Calculated properties

gas-phase dissociative ionization e⁻ + O2 → O⁺ + O + 2 e⁻, parent molecule: oxygen / ωB97M-V//ωB97X-D3(BJ) (remark: not checked against measurements; unsure, as CCSD(T) disagrees) / thermochemical threshold energy at 0 K 19.00 eV
P_Si substitutional defect at the (112) symmetric [1-10]-tilt grain boundary in C11b WSi2, replacing Si at the most compressed boundary site, coverage of one solute atom per 0.82 nm² / r2SCAN meta-GGA (remark: not checked against measurements) / segregation energy from a substitutional site in bulk WSi2 (negative if bound) -0.11 eV